Computed values

Within r2SCAN, V3LuO9 in P2_1/m is found to have a magnetization M of 0.00 Bohr magnetons per atom.
In experiments on Ni (Fm-3m), the Debye temperature is 375 K (fcc, mean value). Within LDA, nickel in Fm-3m is found to have a Debye temperature (elastic) of 534.6 K.
Within PBEsol, a freestanding sheet of Sb2Te2Se (isotropic in-plane strain of +2%) is found to have a mean distance to the closest neighbouring atom of 2.817 Å, a geometric thickness (center to center of the outermost atoms) of 6.480 Å, a distance from selenium to the closest atom in its first coordination shell of 2.616 Å and a longest Se bond length in the first coordination shell of 3.144 Å.
Within PBE, MgKCO3F in P-6m2 (remark: doubtful) is found to have a directionally averaged hole effective mass (harmonic mean) of 1.753 mₑ.
Within PET-OMat-S (machine-learned potential), In2Ga3PAs4 in R3m is found to have a mean atomic volume of 25.5 Å³/atom.
Within r2SCAN, TiGeSiO6 in P2 (biaxially strained by -3% in the (001) plane) is found to have a mean atomic volume of 16.2 Å³/atom.
Al7NiPt2Ru4 in P4mm was studied in r2SCAN, where its mean atomic volume equals 13.3 Å³/atom.
Al2GaInO6 in Cm (biaxially strained by -3% in the (010) plane, cell otherwise fixed) was studied in SevenNet-0 (machine-learned potential), where its strain energy equals 22.94 meV per atom and its average in-plane stress (σ_xx + σ_yy)/2 (tensile > 0) equals -11.50 GPa.
InSc5N6 in C2/m was studied in PBEsol, where its calculated lowest direct bandgap equals 0.926 eV.
ordered W0.5Mo0.5S2 in P-6m2 (P = 0.5 GPa) was studied in PBE+D3(BJ), where its minimum optical phonon frequency ω_min at the Γ point (imaginary modes negative) equals 35.11 1/cm.
Within PBEsol, Li2HgGeO4 in C2221 (-1.5% uniaxial strain along [010]) is found to have a longest Hg bond length in the first coordination shell of 2.294 Å and a mean lateral strain ε_lat of 0.536 %.
Within PBEsol, ordered Sc0.75Al0.25N in Cmmm is found to have a mean atomic volume of 10.5 Å³/atom.